rev-vdW-DF2 run on GeCl4 adsorbed on the bare (110) facet of W, coverage 0.88 per nm², reacted: split into GeCl (on W) and 3 × Cl (on W), 3 Ge-Cl bonds opened finished: shortest Ge-W bond length between adsorbate and surface = 2.50 Å